crystal & space group & method & result \\
\hline
rhombohedral Co15Mn2La2 & R-3m, No. 166 & r2SCAN & quadrupole coupling size (Mn) 38.5 MHz; highest NQR line (Mn) 11.5 MHz \\
monoclinic Bi2Sr6PI3 & C2/m, No. 12 & r²SCAN+rVV10 & electrons per atom (filled shells, Bi 6s) 1.8; band centre from the valence band top (filled shells, Bi 6s) -9.28 eV; electrons per atom (filled shells, Bi 6p) 5.0; band centre from the valence band top (filled shells, Bi 6p) -0.61 eV; electrons per atom (filled shells, P 3p) 5.0; band centre from the valence band top (filled shells, P 3p) -1.14 eV \\